{"formula": "F-43m ZnSe(111)B on P-3m1 SrZn2P2(0001), fit 2", "xc": "r2SCAN+rVV10", "work of separation W_sep [J m-2]": 1.02, "minimum interfacial distance [Å]": 2.23, "interface dipole Δ [eV]": -0.692}
{"formula": "SrCu₂O₂ (100) (I4₁/amd) deposited on CdAs₂ (110) (I4₁22)", "xc": "r2SCAN+rVV10 with HSE06 band edges", "hole barrier from SrCu₂O₂ into CdAs₂ [eV]": -0.257, "electron barrier from CdAs₂ into SrCu₂O₂ [eV]": 1.93}